With HSE06, we obtain for Si2CSn (Fmm2) a calculated minimum direct energy gap of 0.468 eV and an orientationally averaged effective hole mass (harmonic average) of 0.271 m_0.
With HSE06+D3, we obtain for a sheet of Pt4S3Se5 (Cm) (2 layers) a calculated minimum direct energy gap of 1.570 eV.
With HISS+SOC, we obtain for a (110)-oriented surface of CaBa2SeO6 (Fm-3m) (11.5 Å film) a calculated minimum direct energy gap of 4.091 eV.
With MS0, we obtain for a (110)-oriented surface of WCaRa2O6 (Fm-3m) (12.0 Å film) a calculated minimum direct energy gap of 2.944 eV.
Calculations on a (110)-oriented surface of CaSr3S4 (P4/mmm) (14.7 Å film) with HISS yield a calculated minimum direct energy gap of 3.947 eV.
Calculations on the (100) surface of Mg2TaN3 (Cmc21) (15.2 Å film) with TASK yield a calculated minimum direct energy gap of 4.136 eV.
Calculations on the (11-20) surface of KAsF6 (R-3m) (15.0 Å film) with HSE06 yield a calculated minimum direct energy gap of 8.139 eV.
With HISS+SOC, we obtain for a (010)-oriented surface of HfCu2Sr2Se5 (C2/m) (4.0 Å film) a calculated minimum direct energy gap of 3.167 eV.
Calculations on a 2D sheet of ThCaBr6 (Pmma) (1 layer) with HSEsol+SOC (remark: doubtful: a label or description may not fit the structure that was computed) yield a calculated minimum direct energy gap of 3.128 eV.
With r²SCAN+D3(BJ), we obtain for a 2D sheet of aluminum monoselenide (AlSe) (P63mc) (1 layer) a calculated minimum direct energy gap of 3.008 eV.
With HSE06, we obtain for the (001) surface of Cs5AuBr4 (I4/mmm) (18.0 Å film) a calculated minimum direct energy gap of 3.298 eV.
Calculations on a (110)-oriented surface of antimony oxysulfide (Sb2OS2) (Cmc21) (7.4 Å film) with HSEsol yield a calculated minimum direct energy gap of 2.885 eV.
Calculations on arsenopyrite-type FeAsTe with N12-SX yield a calculated minimum direct energy gap of 1.601 eV.
With HSE06@PBE, we obtain for a (010)-oriented surface of AlIn2Sb3 (Imm2) (6.8 Å film) a calculated minimum direct energy gap of 1.327 eV.
Calculations on a (101)-oriented surface of calcium chloride (CaCl2) (P42/mnm) (10.4 Å film) with HSEsol yield a calculated minimum direct energy gap of 6.278 eV. Experimentally, bulk CaCl2 (Pnnm) has a band gap of 10.5 eV (single crystal, XPS and quantum yield).
Calculations on a slab cut parallel to the (100) plane of Tl3Na2Br5 (about 13 Å thick (on the ordered crystal's own axes), with In for the outermost Tl) with HSE12+SOC yield a calculated minimum direct energy gap of 3.437 eV.
Calculations on a (101)-oriented surface of Rb2PoCl6 (I4/m) (6.0 Å film) with HSEsol yield a calculated minimum direct energy gap of 4.614 eV.
Calculations on Zn2PbSrO2S2 (P3m1) with r²SCAN+rVV10 yield a calculated minimum direct energy gap of 2.740 eV.
With PBEsol, we obtain for a (001)-oriented surface of GaKSe2 (C2/c) (21.4 Å film) a calculated minimum direct energy gap of 2.386 eV.
With HSE12, we obtain for a (001)-oriented surface of Y2SrF8 (C2) (5.1 Å film) a calculated minimum direct energy gap of 9.143 eV.
With HSE06, we obtain for a (11-20)-oriented surface of SnLiRbCl6 (P312) (13.0 Å film) a calculated minimum direct energy gap of 2.908 eV.
With HISS+SOC, we obtain for a (11-20)-oriented surface of CdMgSeTe (R3m) (4.4 Å film) a calculated minimum direct energy gap of 3.532 eV.
Calculations on the (100) surface of Sc6AlN7 (C2/m) (9.8 Å film) with HSEsol yield a calculated minimum direct energy gap of 2.115 eV.
Calculations on a (10-10)-oriented surface of hexagonal barium bromide (P-62m) (21.9 Å film) with vdW-DF-cx yield a calculated minimum direct energy gap of 4.158 eV.
Calculations on a (100)-oriented surface of CuCs2BrCl6 (I4/mmm) (11.2 Å film) with SG4 yield a calculated minimum direct energy gap of 0.506 eV.
Calculations on a 2D sheet of ZnPbO2 (P4mm) (2 layers) with r²SCAN+rVV10 (remark: doubtful: the gap is so narrow that the bands may be crossed or inverted) yield a calculated minimum direct energy gap of 1.238 eV.
With HSE06, we obtain for a (11-20)-oriented surface of HgLiKF6 (P312) (5.4 Å film) a calculated minimum direct energy gap of 1.504 eV.
With HISS, we obtain for a (11-20)-oriented surface of Hf2N2Se (P63/mmc) (3.6 Å film) a calculated minimum direct energy gap of 2.625 eV.
Calculations on a (010)-oriented surface of ZnCdMg2Se4 (Cm) (8.3 Å film) with HISS yield a calculated minimum direct energy gap of 3.564 eV.
With HSE06, we obtain for a (010)-oriented surface of magnesium ditelluride (MgTe2) (Pnnm) (14.1 Å film) a calculated minimum direct energy gap of 1.456 eV.
Calculations on trigonal Na3InCl6 (P-31c) with GW (G0W0 from PBE) yield a calculated minimum direct energy gap of 6.618 eV.
Calculations on a (100)-oriented surface of MoGaO4F (P4/nmm) (6.8 Å film) with HSE06 yield a calculated minimum direct energy gap of 5.134 eV.